Task: estimate the r²SCAN+rVV10 result for the reaction O-H* + Ir(MeCp)(chd) → O-Ir(chd)* + MeCpH (Ir(MeCp)(chd) = (1,3-cyclohexadiene)(methylcyclopentadienyl)iridium) at a full inhibitor layer of (dimethylamino)trimethylsilane (bound by SiMe3(NMe2) + H* → SiC3H9* + C2H7N; 2.8 per nm²), less one molecule per cell, on amorphous SiO2 with 4.1 OH per nm² (1.45 nm² cell) (remark: one patch of a glass that a learned potential made; the slab has a lower form).
Answer: r‡(H–C) for the reacting atoms 1.34 Å, r‡(Ir–O) for the reacting atoms 2.19 Å, r‡(O–H) for the reacting atoms 1.29 Å, rTS(Ir–C), shortest of 5 reacting contacts 2.29 Å and transition-state Ir···C separation, maximum of 5 reacting pairs 3.17 Å